Relaxed structures from a DFT study of As on Si's site at the C core of the Lomer edge dislocation in SiC (F-43m)

They can include metastable forms and reference structures, such as a clean host or a free molecule. Learned potentials proposed many of the starting structures, and made any amorphous part.

The defect in the dipole's cell (AsC280Si279, charge +1), relaxed in r2SCAN:
560
Lattice="15.3561 -15.482 -1.5404 15.3562 15.482 1.5401 0 0 12.3218" pbc="T T T"
Si 15.321 -13.813 0.006
C 13.919 -12.651 0.001
C 16.972 -12.724 0.001
Si 15.748 -9.393 0.001
Si 18.828 -9.441 0.001
Si 12.737 -9.316 0.001
Si 9.728 -9.206 0.001
C 20.431 -8.353 0
C 14.276 -8.264 0
C 17.314 -8.304 0
C 8.187 -8.195 0
C 11.269 -8.207 0
Si 6.65 -5.162 0
Si 9.726 -5.161 0
Si 12.734 -5.071 0
Si 15.73 -4.988 0
Si 18.818 -4.949 0
Si 21.96 -4.883 0.001
Si 25.113 -4.885 0.002
C 8.187 -4.177 0
C 5.178 -4.059 0
C 11.197 -4.059 0
C 14.164 -3.907 0
C 17.214 -3.861 0
C 20.337 -3.791 0
C 26.748 -3.792 0.002
C 23.54 -3.694 0.001
Si 7.04 -1.04 0.001
Si 9.339 -1.04 0
Si 4.184 -0.677 0.001
Si 12.199 -0.678 0
Si 1.137 -0.582 0.005
Si 15.25 -0.584 0
Si 18.353 -0.516 0
Si 28.744 -0.499 0.029
Si 21.547 -0.364 0.001
Si 25.532 -0.365 0.004
C 15.071 -14.906 1.54
Si 14.076 -11.558 1.54
Si 17.126 -11.628 1.54
C 18.76 -10.56 1.54
C 15.666 -10.488 1.54
C 12.677 -10.374 1.54
Si 8.187 -7.183 1.54
Si 11.272 -7.185 1.54
Si 14.286 -7.194 1.54
Si 17.324 -7.191 1.54
Si 20.433 -7.204 1.541
Si 23.54 -7.21 1.541
C 6.64 -6.176 1.54
C 9.734 -6.176 1.54
C 12.777 -6.118 1.54
C 15.787 -6.082 1.54
C 18.866 -6.075 1.54
C 21.987 -6.037 1.541
Si 8.188 -3.174 1.541
Si 5.253 -3.017 1.541
Si 11.125 -3.016 1.54
Si 14.04 -2.822 1.54
Si 17.095 -2.759 1.54
Si 20.253 -2.667 1.541
Si 26.828 -2.667 1.543
Si 23.535 -2.538 1.541
C 6.772 -2.048 1.54
C 9.604 -2.048 1.54
C 3.931 -1.758 1.54
C 12.445 -1.759 1.54
C 15.464 -1.671 1.54
C 18.559 -1.612 1.54
C 28.532 -1.613 1.542
C 21.77 -1.481 1.54
C 25.318 -1.48 1.541
Si 6.239 1.436 1.541
Si 10.143 1.433 1.54
Si 3.054 1.599 1.542
Si 13.328 1.596 1.54
Si 16.417 1.66 1.54
Si 19.438 1.757 1.541
Si 27.652 1.766 1.546
Si 22.253 2.085 1.541
Si 24.831 2.086 1.542
C 8.185 2.408 1.54
C 4.78 2.655 1.541
C 11.595 2.655 1.54
C 14.763 2.756 1.54
C 17.815 2.828 1.54
C 20.701 3.047 1.54
C 26.386 3.048 1.54
C 23.544 3.321 1.54
Si 6.62 5.944 1.541
Si 9.752 5.943 1.54
Si 12.903 6.037 1.541
Si 15.984 6.083 1.54
Si 18.994 6.161 1.54
Si 22.001 6.274 1.54
C 8.186 7.11 1.541
C 11.298 7.129 1.54
C 14.417 7.177 1.54
C 17.454 7.217 1.54
C 20.46 7.274 1.54
Si 18.999 10.408 1.541
Si 12.911 10.528 1.541
Si 16.005 10.487 1.543
C 14.518 11.62 1.544
C 17.568 11.575 1.541
Si 15.321 -13.813 3.075
C 13.919 -12.651 3.08
C 16.972 -12.724 3.08
Si 15.748 -9.393 3.08
Si 18.828 -9.441 3.08
Si 12.737 -9.316 3.08
Si 9.728 -9.205 3.08
C 20.431 -8.353 3.081
C 14.276 -8.264 3.081
C 17.314 -8.304 3.08
C 8.186 -8.195 3.081
C 11.27 -8.207 3.081
Si 6.65 -5.162 3.081
Si 9.726 -5.161 3.081
Si 12.734 -5.071 3.081
Si 15.73 -4.988 3.081
Si 18.818 -4.948 3.081
Si 21.962 -4.881 3.081
Si 25.117 -4.881 3.081
C 8.187 -4.177 3.081
C 5.178 -4.059 3.081
C 11.197 -4.059 3.081
C 14.164 -3.907 3.081
C 17.214 -3.861 3.081
C 20.338 -3.791 3.081
C 26.749 -3.79 3.081
C 23.542 -3.693 3.081
Si 7.04 -1.04 3.081
Si 9.339 -1.04 3.081
Si 4.182 -0.677 3.081
Si 12.199 -0.678 3.081
Si 1.133 -0.581 3.081
Si 15.25 -0.584 3.081
Si 18.354 -0.516 3.081
Si 28.737 -0.511 3.08
Si 21.547 -0.364 3.081
Si 25.536 -0.364 3.081
C 5.899 0.377 3.081
C 10.479 0.376 3.081
C 2.801 0.515 3.081
C 13.577 0.514 3.081
C 16.665 0.575 3.081
C 19.761 0.671 3.081
C 27.33 0.674 3.08
C 22.725 1.067 3.081
C 24.362 1.067 3.081
Si 8.187 3.576 3.081
Si 4.909 3.762 3.081
Si 11.468 3.76 3.081
Si 14.608 3.848 3.081
Si 17.657 3.916 3.081
Si 20.608 4.099 3.081
Si 26.477 4.104 3.08
Si 23.542 4.288 3.081
C 6.595 4.783 3.081
C 9.778 4.782 3.081
C 12.971 4.921 3.081
C 16.066 4.992 3.081
C 19.053 5.107 3.081
C 22.013 5.268 3.081
C 25.073 5.269 3.08
Si 11.295 8.276 3.081
Si 14.407 8.286 3.081
Si 17.446 8.283 3.081
Si 20.459 8.294 3.081
C 9.741 9.446 3.081
C 12.864 9.407 3.081
C 15.944 9.399 3.081
C 18.953 9.363 3.081
Si 14.642 12.722 3.084
Si 17.696 12.659 3.082
C 16.27 13.812 3.081
C 15.074 -14.905 4.618
Si 14.076 -11.555 4.615
Si 17.128 -11.626 4.617
C 18.761 -10.56 4.62
C 15.666 -10.488 4.62
C 12.677 -10.374 4.621
Si 8.187 -7.183 4.621
Si 11.272 -7.185 4.621
Si 14.287 -7.194 4.621
Si 17.324 -7.191 4.621
Si 20.432 -7.204 4.621
Si 23.54 -7.21 4.62
C 6.64 -6.176 4.621
C 9.734 -6.176 4.621
C 12.777 -6.118 4.621
C 15.787 -6.082 4.621
C 18.866 -6.075 4.621
C 21.986 -6.037 4.62
Si 8.188 -3.174 4.621
Si 5.253 -3.017 4.621
Si 11.125 -3.016 4.621
Si 14.04 -2.822 4.621
Si 17.095 -2.759 4.621
Si 20.253 -2.667 4.621
Si 26.828 -2.667 4.618
Si 23.535 -2.538 4.62
C 6.772 -2.048 4.621
C 9.604 -2.048 4.621
C 3.931 -1.758 4.621
C 12.445 -1.759 4.621
C 15.464 -1.671 4.621
C 18.559 -1.612 4.621
C 28.532 -1.613 4.619
C 21.77 -1.481 4.621
C 25.318 -1.48 4.621
Si 6.239 1.436 4.62
Si 10.143 1.433 4.621
Si 3.054 1.599 4.62
Si 13.328 1.596 4.621
Si 16.417 1.66 4.621
Si 19.438 1.757 4.621
Si 27.652 1.766 4.615
Si 22.253 2.085 4.62
Si 24.831 2.086 4.619
C 8.185 2.408 4.621
C 4.78 2.655 4.621
C 11.595 2.655 4.621
C 14.763 2.756 4.621
C 17.815 2.828 4.621
C 20.7 3.047 4.621
C 26.386 3.048 4.621
C 23.544 3.321 4.621
Si 6.621 5.945 4.621
Si 9.752 5.943 4.621
Si 12.903 6.037 4.621
Si 15.984 6.083 4.621
Si 18.994 6.161 4.621
Si 22.001 6.275 4.621
C 8.186 7.11 4.621
C 11.298 7.129 4.621
C 14.417 7.177 4.621
C 17.454 7.216 4.621
C 20.46 7.274 4.621
Si 18.999 10.409 4.621
Si 12.911 10.532 4.621
Si 16.003 10.491 4.621
C 14.518 11.622 4.621
C 17.568 11.576 4.621
Si 15.332 -13.797 6.136
Si 28.744 -0.499 6.132
C 16.975 -12.723 6.16
C 13.921 -12.65 6.159
Si 15.748 -9.393 6.16
Si 18.828 -9.441 6.161
Si 12.737 -9.316 6.16
Si 9.727 -9.205 6.161
C 20.431 -8.354 6.161
C 14.276 -8.265 6.161
C 17.314 -8.304 6.161
C 8.186 -8.195 6.161
C 11.27 -8.207 6.161
Si 6.65 -5.162 6.161
Si 9.726 -5.161 6.161
Si 12.734 -5.071 6.161
Si 15.73 -4.988 6.161
Si 18.818 -4.949 6.161
Si 21.96 -4.883 6.16
Si 25.113 -4.885 6.16
C 8.187 -4.177 6.161
C 5.178 -4.059 6.161
C 11.197 -4.059 6.161
C 14.164 -3.907 6.161
C 17.214 -3.861 6.161
C 20.337 -3.791 6.161
C 26.748 -3.792 6.159
C 23.54 -3.694 6.16
Si 7.04 -1.04 6.161
Si 9.339 -1.04 6.161
Si 4.184 -0.677 6.16
Si 12.199 -0.678 6.161
Si 1.137 -0.582 6.157
Si 15.25 -0.584 6.161
Si 18.353 -0.516 6.161
Si 21.547 -0.364 6.16
Si 25.532 -0.365 6.157
C 5.899 0.377 6.161
C 10.479 0.376 6.161
C 2.802 0.515 6.161
C 13.577 0.514 6.161
C 16.665 0.575 6.161
C 19.761 0.671 6.161
C 27.333 0.675 6.161
C 22.725 1.067 6.161
C 24.362 1.067 6.16
Si 8.187 3.576 6.161
Si 4.909 3.762 6.16
Si 11.468 3.76 6.161
Si 14.608 3.848 6.161
Si 17.657 3.916 6.161
Si 20.608 4.099 6.161
Si 26.476 4.105 6.158
Si 23.542 4.288 6.16
C 6.595 4.783 6.161
C 9.777 4.782 6.161
C 12.971 4.921 6.161
C 16.066 4.992 6.161
C 19.053 5.107 6.161
C 22.012 5.269 6.161
C 25.072 5.27 6.161
Si 11.295 8.276 6.161
Si 14.407 8.286 6.161
Si 17.445 8.283 6.161
Si 20.459 8.294 6.161
C 9.741 9.446 6.16
C 12.864 9.407 6.161
C 15.944 9.399 6.16
C 18.953 9.363 6.161
Si 14.642 12.722 6.158
Si 17.696 12.659 6.16
C 16.27 13.812 6.161
C 15.129 -14.879 7.701
Si 14.077 -11.556 7.701
Si 17.127 -11.626 7.701
C 18.76 -10.561 7.701
C 15.666 -10.489 7.701
C 12.678 -10.374 7.701
Si 8.187 -7.183 7.701
Si 11.272 -7.185 7.701
Si 14.286 -7.194 7.701
Si 17.324 -7.191 7.701
Si 20.432 -7.205 7.701
Si 23.539 -7.212 7.701
C 6.64 -6.176 7.701
C 9.734 -6.176 7.701
C 12.777 -6.118 7.701
C 15.787 -6.082 7.701
C 18.866 -6.075 7.701
C 21.986 -6.037 7.701
Si 8.188 -3.174 7.701
Si 5.254 -3.018 7.701
Si 11.125 -3.017 7.701
Si 14.04 -2.822 7.701
Si 17.094 -2.759 7.701
Si 20.25 -2.668 7.701
Si 26.801 -2.687 7.698
Si 23.524 -2.544 7.7
C 6.772 -2.048 7.701
C 9.604 -2.048 7.701
C 3.932 -1.758 7.702
C 12.445 -1.759 7.701
C 15.464 -1.671 7.701
C 18.558 -1.612 7.701
C 28.536 -1.634 7.665
C 21.769 -1.482 7.701
C 25.312 -1.483 7.699
Si 6.24 1.436 7.701
Si 10.143 1.433 7.701
Si 3.058 1.6 7.698
Si 13.328 1.596 7.701
Si 16.417 1.66 7.701
Si 19.437 1.757 7.701
Si 27.655 1.783 7.676
Si 22.252 2.085 7.7
Si 24.828 2.086 7.698
C 8.184 2.408 7.701
C 4.78 2.655 7.701
C 11.595 2.655 7.701
C 14.763 2.756 7.701
C 17.815 2.828 7.701
C 20.7 3.047 7.701
C 26.384 3.05 7.702
C 23.543 3.321 7.701
Si 6.62 5.944 7.701
Si 9.751 5.943 7.701
Si 12.903 6.037 7.701
Si 15.984 6.083 7.701
Si 18.994 6.161 7.701
Si 22.001 6.275 7.701
C 8.186 7.11 7.701
C 11.298 7.129 7.701
C 14.417 7.177 7.701
C 17.454 7.217 7.701
C 20.46 7.274 7.701
Si 18.999 10.408 7.701
Si 12.911 10.528 7.701
Si 16.005 10.487 7.699
C 14.518 11.62 7.698
C 17.568 11.575 7.701
C 16.975 -12.723 9.243
C 13.921 -12.65 9.243
Si 15.748 -9.393 9.242
Si 18.828 -9.441 9.242
Si 12.737 -9.316 9.242
Si 9.727 -9.205 9.242
C 20.43 -8.354 9.241
C 14.276 -8.265 9.241
C 17.313 -8.304 9.241
C 8.186 -8.195 9.241
C 11.27 -8.208 9.241
Si 6.65 -5.162 9.242
Si 9.726 -5.161 9.242
Si 12.734 -5.071 9.241
Si 15.73 -4.988 9.241
Si 18.817 -4.949 9.241
Si 21.958 -4.884 9.241
Si 25.109 -4.888 9.241
C 8.187 -4.176 9.242
C 5.178 -4.059 9.242
C 11.197 -4.059 9.241
C 14.164 -3.907 9.241
C 17.214 -3.861 9.241
C 20.336 -3.792 9.241
C 26.744 -3.794 9.241
C 23.538 -3.695 9.241
Si 7.041 -1.04 9.242
Si 9.34 -1.04 9.242
Si 4.189 -0.678 9.242
Si 12.199 -0.678 9.242
Si 1.166 -0.595 9.242
Si 15.25 -0.584 9.241
Si 18.353 -0.516 9.241
As 28.757 -0.513 9.241
Si 21.545 -0.365 9.241
Si 25.501 -0.381 9.241
C 5.9 0.377 9.242
C 10.479 0.376 9.242
C 2.806 0.516 9.242
C 13.577 0.514 9.242
C 16.665 0.575 9.242
C 19.762 0.671 9.242
C 27.316 0.701 9.241
C 22.723 1.068 9.241
C 24.362 1.069 9.241
Si 8.186 3.576 9.242
Si 4.909 3.761 9.242
Si 11.468 3.759 9.242
Si 14.608 3.848 9.242
Si 17.657 3.916 9.242
Si 20.608 4.099 9.241
Si 26.477 4.106 9.241
Si 23.542 4.288 9.241
C 6.595 4.782 9.242
C 9.777 4.782 9.242
C 12.97 4.921 9.242
C 16.067 4.991 9.241
C 19.053 5.107 9.242
C 22.012 5.269 9.241
C 25.073 5.27 9.241
Si 11.294 8.274 9.241
Si 14.407 8.285 9.241
Si 17.446 8.283 9.241
Si 20.459 8.294 9.241
C 9.74 9.445 9.241
C 12.864 9.407 9.242
C 15.943 9.399 9.241
C 18.953 9.363 9.241
Si 14.662 12.702 9.234
Si 17.7 12.656 9.24
C 16.271 13.813 9.242
Si 15.332 -13.797 9.267
C 15.074 -14.905 10.784
Si 14.076 -11.555 10.788
Si 17.128 -11.626 10.786
C 18.761 -10.56 10.782
C 15.666 -10.488 10.782
C 12.677 -10.374 10.782
Si 8.187 -7.183 10.782
Si 11.272 -7.185 10.782
Si 14.286 -7.194 10.782
Si 17.324 -7.191 10.782
Si 20.432 -7.205 10.782
Si 23.539 -7.211 10.782
C 6.64 -6.176 10.782
C 9.734 -6.176 10.782
C 12.777 -6.118 10.782
C 15.787 -6.082 10.782
C 18.866 -6.075 10.782
C 21.986 -6.037 10.782
Si 8.189 -3.174 10.782
Si 5.254 -3.018 10.782
Si 11.125 -3.017 10.782
Si 14.04 -2.822 10.782
Si 17.094 -2.759 10.782
Si 20.25 -2.668 10.782
Si 26.801 -2.687 10.784
Si 23.524 -2.544 10.783
C 6.772 -2.048 10.782
C 9.604 -2.048 10.782
C 3.932 -1.758 10.782
C 12.445 -1.759 10.782
C 15.464 -1.671 10.782
C 18.558 -1.612 10.782
C 28.536 -1.634 10.818
C 21.769 -1.482 10.782
C 25.312 -1.483 10.783
Si 6.24 1.436 10.782
Si 10.143 1.433 10.782
Si 3.058 1.6 10.785
Si 13.328 1.596 10.782
Si 16.417 1.66 10.782
Si 19.437 1.757 10.782
Si 27.655 1.783 10.806
Si 22.252 2.085 10.783
Si 24.828 2.086 10.785
C 8.184 2.408 10.782
C 4.78 2.655 10.782
C 11.595 2.655 10.782
C 14.763 2.756 10.782
C 17.815 2.828 10.782
C 20.7 3.047 10.782
C 26.384 3.05 10.78
C 23.543 3.321 10.781
Si 6.62 5.944 10.782
Si 9.751 5.942 10.782
Si 12.903 6.037 10.782
Si 15.984 6.082 10.782
Si 18.994 6.161 10.782
Si 22.001 6.275 10.782
C 8.185 7.109 10.782
C 11.298 7.128 10.782
C 14.417 7.177 10.782
C 17.454 7.217 10.782
C 20.46 7.274 10.782
Si 19 10.407 10.782
Si 12.91 10.526 10.782
Si 16.006 10.487 10.782
C 14.519 11.623 10.782
C 17.569 11.575 10.782
C 5.899 0.377 12.322
C 10.479 0.376 12.322
C 2.802 0.515 12.322
C 13.577 0.514 12.322
C 16.665 0.575 12.322
C 19.761 0.671 12.322
C 27.333 0.676 12.322
C 22.725 1.067 12.322
C 24.362 1.067 12.322
Si 8.187 3.576 12.322
Si 4.909 3.762 12.323
Si 11.468 3.759 12.322
Si 14.608 3.848 12.322
Si 17.657 3.916 12.322
Si 20.608 4.099 12.322
Si 26.476 4.105 12.325
Si 23.542 4.288 12.322
C 6.595 4.783 12.322
C 9.777 4.782 12.322
C 12.971 4.921 12.322
C 16.067 4.992 12.322
C 19.053 5.107 12.322
C 22.012 5.269 12.322
C 25.072 5.27 12.322
Si 11.294 8.274 12.322
Si 14.407 8.285 12.322
Si 17.446 8.283 12.322
Si 20.459 8.294 12.322
C 9.74 9.445 12.323
C 12.864 9.407 12.322
C 15.943 9.399 12.322
C 18.953 9.363 12.322
Si 14.662 12.702 12.329
Si 17.7 12.656 12.323
C 16.271 13.813 12.322
